| compound | symmetry | case | theory | remark | result |
|---|---|---|---|---|---|
| AuAg2Sn intermetallic | P4/mmm | - | PBEsol | - | incompressibility 111 GPa |
| potassium silver antimonide (K2AgSb) | Cmcm | uniaxially strained by -0.75% along [100] | PBEsol | - | total energy per atom referenced to zero strain 0.219 meV per atom; applied uniaxial stress (σ > 0 for tension) -0.286 GPa |
| B5N3AsP | Amm2 | - | HSE06 | - | E_f -0.39 eV/atom |
| IrCu2Zn intermetallic | I4/mmm | - | HSE06 | doubtful: it includes the strain energy of another functional's geometry | E_f 0.00 eV/atom |
| AlB2-type ScB2 | P6/mmm | +1.6% biaxial strain in the (0001) plane, other dimensions held | PBEsol | - | mean nearest-neighbor separation 2.067 Å; minimum first-shell distance around Sc 2.532 Å; longest Sc bond length in the first coordination shell 2.532 Å |
| Y2Ir2In intermetallic | Immm | (100) biaxial strain, ε = +1.5% | HSE06 | - | min. optical phonon freq. at Γ (imag. as negative) 78.43 cm-1 |
| Pt4Se3S | I-42m | - | HSE06 | - | electron band mass 0.78 m_e |
| Ba4Sn2SeS7 | P1 | - | GAM | - | hole eff. mass (directional harmonic avg.) 1.071 m_e |